Simulation summary

compound  symmetry  system  functional  remark  result
NaGaSSe  P3m1  on the lattice of InGaSSe  PBE+D3(BJ)  -  mean nearest-neighbour distance 2.536 angstrom; mean distance between the sodium site and the 4 closest atoms 2.766 angstrom
Sb<sub>2</sub>Se<sub>2</sub>Te  -  2D slab, +1.5% biaxial strain in its plane  DFT (PBE)  -  mean nearest-neighbour distance 2.940 angstrom; distance between the outermost atomic planes 6.889 angstrom; minimum first-shell distance around Te 2.997 angstrom; largest Te–ligand distance in the first coordination shell 2.997 angstrom
trigonal Ga<sub>2</sub>AlN<sub>3</sub>  P3m1, #156  +1.5% biaxial strain in the (0001) plane, other dimensions held  DFT (PBEsol)  -  mean nearest-neighbour distance 1.938 angstrom; minimum first-shell distance around Al 1.906 angstrom; largest Al–ligand distance in the first coordination shell 1.937 angstrom
tetragonal KNb<sub>4</sub>O<sub>5</sub>F  P4/mmm, #123  +3.6% shear strain between [100] and [001]  DFT (r2SCAN)  -  mean nearest-neighbour distance 2.162 angstrom; minimum first-shell distance around F 2.196 angstrom; largest F–ligand distance in the first coordination shell 2.196 angstrom
tetragonal Ba<sub>2</sub>Ti<sub>2</sub>Fe<sub>2</sub>As<sub>4</sub>O  I4/mmm, #139  +3.6% biaxial strain in the (001) plane, other dimensions held  DFT (PBE)  doubtful  mean nearest-neighbour distance 2.565 angstrom; minimum first-shell distance around O 2.090 angstrom; largest O–ligand distance in the first coordination shell 2.090 angstrom
rhombohedral LiSbOSe  R3m, #160  on the lattice of LiSbOS  DFT (PBEsol)  -  mean nearest-neighbour distance 2.415 angstrom; mean distance between the selenium site and the 6 closest atoms 2.682 angstrom
orthorhombic TiWO<sub>5</sub>  Amm2, #38  +2.4% biaxial strain in the (010) plane, other dimensions held  DFT (PBE)  -  mean nearest-neighbour distance 1.922 angstrom; largest W–ligand distance in the first coordination shell 2.058 angstrom
monoclinic HgCdS<sub>2</sub>  Cm, #8  on the lattice of HgZnS2  DFT (PBE)  -  mean nearest-neighbour distance 2.467 angstrom; mean distance between the cadmium site and the 4 closest atoms 2.474 angstrom
Ta2NbMoC4  Cm  +2.4% biaxial strain in the (001) plane, other dimensions held  DFT (PBE)  -  mean nearest-neighbour distance 2.215 angstrom; minimum first-shell distance around C 2.197 angstrom; largest C–ligand distance in the first coordination shell 2.344 angstrom
TaSnS4  -  sheet, +1% biaxial strain in its plane  DFT (PBEsol)  -  mean nearest-neighbour distance 2.482 angstrom; distance between the outermost atomic planes 2.843 angstrom; minimum first-shell distance around Ta 2.446 angstrom; largest Ta–ligand distance in the first coordination shell 2.479 angstrom
rhombohedral ZrTa<sub>4</sub>C<sub>5</sub>  R-3m, #166  -3% biaxial strain in the (0001) plane, other dimensions held  DFT (PBE)  -  mean nearest-neighbour distance 2.204 angstrom; minimum first-shell distance around Zr 2.276 angstrom; largest Zr–ligand distance in the first coordination shell 2.276 angstrom
AlCu2InO4  P2/m  on the lattice of ScCu2InO4  DFT (PBE)  -  mean nearest-neighbour distance 1.957 angstrom; mean distance between the aluminum site and the 6 closest atoms 2.058 angstrom